Simulation summary

orthorhombic Ag₂GeSTe₂ (space group Cmc2₁), +1.6% [100] uniaxial strain / B1WC / computed VBM–CBM gap 0.71 eV
Rb2I3Br (space group C2/m) / TASK / computed VBM–CBM gap 2.48 eV